Computed values

| Compound | Space group | Theory | Remark | Largest atomic moment [μB] | Magnetisation [T] | Lead of parallel spins over the best other order [meV per magnetic atom] |
|---|---|---|---|---|---|---|
| orthorhombic TiOF | Pmn2$_{1}$ | r²SCAN | the magnetic order is undecided | 0.67 | 0.34 | 1 |